Computed values

rutile TiO2 [P42/mnm, #136], Cu substituting for Ti (CuTi), charge 0, spin 3/2, about C1 symmetry, nucleus: Ti with 6 O at 1.81 to 2.14 Å, 3.06 Å from the atom with the most spin by HSE06 (remark: hardly checked against measurements for such a metal; a lower, rearranged state exists) → isotropic part of the ⁴⁷Ti hyperfine tensor 1.29 MHz, ⁴⁷Ti anisotropic hyperfine coupling b (A∥ = a + 2b) -0.12 MHz